Task: estimate the ωB97M-V//r2SCAN+rVV10 result for the ligand transfer F* + SiCl2(CH3)2 → Cl* + SiFCl(CH3)2, which hands Cl to a top La atom (originally bonded to 9 F) on LaF3(0001) (1.33 nm² surface cell) (remark: not checked against measurements).
Answer: adsorption energy before reaction (negative if bound) -0.71 eV